DFT results

| formula | space group | functional | result |
|---|---|---|---|
| CaCo$_{2}$AsP | I4mm, No. 107 | r²SCAN | calculated E$_{gap}$ 0.00 eV |
| C$_{30}$H$_{28}$N$_{2}$O$_{14}$Zn$_{3}$ | P$\bar{1}$, No. 2 | r²SCAN+rVV10 | Pugh ratio (K/G) 2.38; compressional wave velocity 4.50 km/s; transverse elastic wave velocity v$_{t}$ 2.34 km/s; Debye-averaged speed of sound 2.62 km/s; Debye temperature T$_{D}$ 363 K; lower limit of lattice thermal conductivity 1.1 W/m·K |
| Ca$_{2}$Zn$_{2}$Ge (calcium zinc germanide) | C2/m, No. 12 | r²SCAN | volume 22.6 Å^3/atom |
| MgFe(SeO$_{4}$)$_{2}$ | I$\bar{4}$m2, No. 119 | r²SCAN+U | average on-site plus induced spin moment μ$_{s}$ per Fe 4 Bohr magnetons |
| La(CN$_{2}$)F | P2$_{1}$/m, No. 11 | r²SCAN | slope of E$_{g}$ versus pressure 4.0 meV/GPa; calculated ∂E$_{g}$/∂(ln V) -0.34 eV; calculated direct band gap deformation potential ∂E$_{g}$,dir/∂ln V -1.00 eV; bulk modulus of elasticity 85.3 GPa |
| RbNaCuBr4 | P-1 | r²SCAN+rVV10 | energy above the convex hull 61 meV atom⁻¹; crystal binding energy relative to isolated atoms 2.94 eV/atom; mass density 3.92 g cm⁻³ |
| Pt$_{7}$InGe$_{2}$ (platinum indium germanide) | I4/mmm, No. 139 | r²SCAN | Ge 4s orbital occupancy per atom 1.4; normalized first moment of the occupied Ge 4s projected density of states about E$_{F}$ -10.29 eV; Ge 4p orbital occupancy per atom 2.8; normalized first moment of the occupied Ge 4p projected density of states about E$_{F}$ -5.18 eV |
| intermetallic Y$_{2}$Pt$_{4}$AgGa$_{3}$ | P$\bar{4}$m2, No. 115 | r²SCAN | volume 18.6 Å^3/atom |